Computed values

| crystal | symmetry | case | theory | remark | result |
|---|---|---|---|---|---|
| CsCl-type VRu | - | (110) facet, 8.4 Å thick | SOGGA | doubtful: it includes the strain energy of another functional's geometry | surface energy 2.78 J/m² |
| tetragonal CaLaCo4P4 | #123 | - | HSE | - | density of states within about 0.4 eV of the Fermi level 0.349 states/eV per atom; spin polarisation near the Fermi level 1.86 %; largest spin moment on one atom 1.000 μB |
| orthorhombic MgTeMoO6 | #18 | atomically thin sheet, 2-layer | HSE | - | ionization energy 8.77 eV |
| tetragonal Ca4Ga2N | #141 | - | PET-OMAD-S (machine-learned potential) | - | bulk modulus 46 GPa |
| rhombohedral zirconium ditelluride | #166 | - | rVV10 | - | density of states within about 0.2 eV of the Fermi level 0.304 states/eV per atom; mean Fermi velocity 4.473 10⁵ m/s |
| Nb2CN | Cmc21 | S substituting for N, 1 in 8 | r²SCAN | - | substitution energy 0.88 eV |
| PdNi4In | F-43m | Sn substituting for In, 1 in 4 | r2SCAN+rVV10 | - | density of states within about 0.4 eV of the Fermi level 1.021 states/eV per atom |
| tetragonal Na2TlPO4 | #121 | (100) facet, 14.1 Å thick | HSE | - | surface energy 0.49 J/m² |